compound; case; theory; mean bond length of Hf (inside a domain) [Å]; mean bond length of Zr (inside a domain) [Å]; mean bond length of Hf (at the wall) [Å]; mean bond length of Zr (at the wall) [Å]; mean bond length of Hf (at the moving wall's transition state) [Å]; mean bond length of Zr (at the moving wall's transition state) [Å]
the 180° domain wall on (100) in polar orthorhombic (Pca21) Hf0.5Zr0.5O2; with the tetragonal pattern reversed and the polar layers in register, cations ordered in planes that alternate along c; r2SCAN+rVV10; 2.144; 2.160; 2.150; 2.169; 2.172; 2.190